TiZrS2Se2 (P-3m1), at 6 gigapascals by LDA -> near-Fermi-level density of states (DOS, window half-width ≈ 0.2 eV) 0.230 states/eV per atom
Cu3O (P-31m) by r²SCAN+D4 -> near-Fermi-level density of states (DOS, window half-width ≈ 0.2 eV) 0.206 states/eV per atom
BaHfSb2 (R-3m), using the BaHfAs2 cell parameters by HSE06 -> near-Fermi-level density of states (DOS, window half-width ≈ 0.2 eV) 0.171 states/eV per atom, mean Fermi velocity ⟨vF⟩ 7.723 10⁵ m/s
VNi5 (Cmmm) by vdW-DF-cx -> near-Fermi-level density of states (DOS, window half-width ≈ 0.2 eV) 1.085 states/eV per atom
AuAg2In (Pmmm) by LDA -> near-Fermi-level density of states (DOS, window half-width ≈ 0.2 eV) 0.290 states/eV per atom, mean Fermi velocity ⟨vF⟩ 12.00 10⁵ m/s
W6AlGe (Pm-3) by r²SCAN+SOC -> near-Fermi-level density of states (DOS, window half-width ≈ 0.2 eV) 0.434 states/eV per atom
PtNiSi (P3m1), +3.6% uniaxial strain parallel to [1-100] by r2SCAN -> near-Fermi-level density of states (DOS, window half-width ≈ 0.2 eV) 0.388 states/eV per atom, directionally averaged bare plasma frequency 5.363 eV, bulk resistivity × MFP, directional mean 11.31 10⁻¹⁶ Ω m², E_strain 9.473 meV/atom, applied uniaxial stress (σ > 0 for tension) 6.090 GPa
Sc2N (P6_3mc) by HSEsol -> near-Fermi-level density of states (DOS, window half-width ≈ 0.2 eV) 0.532 states/eV per atom
AgB (P-3m1) by PBEsol -> near-Fermi-level density of states (DOS, window half-width ≈ 0.2 eV) 0.345 states/eV per atom, mean Fermi velocity ⟨vF⟩ 7.940 10⁵ m/s, directionally averaged bare plasma frequency 7.825 eV, ħω_p,ab 8.218 eV, bare c-axis plasma frequency ωp,c 6.973 eV, bulk resistivity × MFP, directional mean 7.792 10⁻¹⁶ Ω m²
ScCu4Cd (F-43m), under biaxial strain of -1.2% in the (110) plane by optPBE-vdW -> near-Fermi-level density of states (DOS, window half-width ≈ 0.2 eV) 0.492 states/eV per atom, E_strain 2.781 meV/atom, mean in-plane stress (negative in compression) -2.396 GPa
Nb4Ni (C2/m) by PBEsol -> near-Fermi-level density of states (DOS, window half-width ≈ 0.2 eV) 0.939 states/eV per atom, Hill shear modulus 57.16 GPa, E_VRH 155.4 GPa, isotropic Poisson ratio (VRH) 0.359, polycrystalline longitudinal elastic wave velocity vl 5.412 km s⁻¹, vt (polycrystal) 2.539 km s⁻¹
ZrAu (P4/nmm) by LAK -> near-Fermi-level density of states (DOS, window half-width ≈ 0.2 eV) 0.504 states/eV per atom, mean Fermi velocity ⟨vF⟩ 4.822 10⁵ m/s
CaMgIn (P4/nmm), at 1 gigapascals by r2SCAN -> near-Fermi-level density of states (DOS, window half-width ≈ 0.2 eV) 0.398 states/eV per atom
TaV2C2 (R-3m) by LDA (VWN) -> near-Fermi-level density of states (DOS, window half-width ≈ 0.2 eV) 0.538 states/eV per atom
Nb2Ru3Co (R-3m) by r2SCAN -> near-Fermi-level density of states (DOS, window half-width ≈ 0.2 eV) 1.178 states/eV per atom, Hill shear modulus 103.1 GPa, E_VRH 274.4 GPa, elastic modulus C11 416.8 GPa, elastic modulus C12 231.0 GPa, elastic modulus C13 171.9 GPa
Cu2Si (P-62m), using the Pd2Si cell parameters by r²SCAN+rVV10 -> near-Fermi-level density of states (DOS, window half-width ≈ 0.2 eV) 0.407 states/eV per atom